DFT results

## HfPt2Si2 (space group I4/mmm), (100) facet, 7.9 Å thick
DFT (r2SCAN) results
surface energy: 1.43 J/m²

## MoPt2Cu (space group P4/mmm), (110) surface, 7.8 Å film
EAM (force field) results
surface energy: 2.28 J/m²

## CrMoCN (space group P3m1), (11-20) facet, 5.6 Å thick
PET-OMat-S (machine-learned potential) results
surface energy: 2.00 J/m²

## Ta2SnO6 (space group C2/m), (110) surface, 14.1 Å film
MACE-MPA-0 (machine-learned potential) results
remark: doubtful: the cells may differ in a second way, such as a distortion that only some of them made, so their differences needn't come from the stated change
surface energy: 0.53 J/m²

## MgV2Rh3 (space group P4/mmm), (101) facet, 10.9 Å thick
DFT (r2SCAN) results
surface energy: 2.06 J/m²

## PtPd2Au (space group R-3m), (10-10) facet, 8.0 Å thick
optB88-vdW results
remark: doubtful: it includes the strain energy of another functional's geometry
surface energy: 1.67 J/m²

## V2Al3 (space group P4/m), (110) facet, 8.5 Å thick
HISS results
remark: doubtful: it includes the strain energy of another functional's geometry
surface energy: 2.45 J/m²

## PdBiAs (space group P213), (001) facet, 9.5 Å thick
r2SCAN+SOC results
remark: doubtful: it includes the strain energy of another functional's geometry
surface energy: 0.56 J/m²

## Mn2Co (space group I41/amd), (001) facet, 10.4 Å thick
MACE-MPA-0 (machine-learned potential) results
remark: not the ground state
surface energy: 2.35 J/m²

## La3RhAg2In3 (space group P-62m), (10-10) facet, 13.0 Å thick
DFT (PBEsol) results
surface energy: 0.96 J/m²

## Sc2FeIn (space group P4/mmm), (110) facet, 6.7 Å thick
DFT (PBEsol) results
surface energy: 1.62 J/m²

## MnFe2Ge (space group Fm-3m), (110) surface, 6.0 Å film
DFT (r2SCAN) results
remark: doubtful: it includes the strain energy of another functional's geometry
surface energy: 1.75 J/m²

## L12 trinickel aluminide, (311) facet, 5.3 Å thick
hybrid DFT (HSE06) results
remark: doubtful: it includes the strain energy of another functional's geometry
surface energy: 2.17 J/m²

## Ca3Pd2 (space group P4/mbm), (100) facet, 15.4 Å thick
hybrid DFT (HSE06) results
remark: doubtful: it includes the strain energy of another functional's geometry
surface energy: 0.76 J/m²

## HfCo4As2 (space group P42/mnm), (100) facet, 7.0 Å thick
hybrid DFT (HSE06) results
remark: doubtful: it includes the strain energy of another functional's geometry
surface energy: 1.43 J/m²

## VPd (space group Pnma), (110) facet, 3.9 Å thick
MEAM (force field) results
surface energy: 2.34 J/m²